Computed values

Compound & Space group & Method & Average volume per atom [Å³/atom] \\
\hline
RuCo₂Ni₂Si₁₀ & R3m & PET-OMat-S (machine-learned potential) & 13.5 \\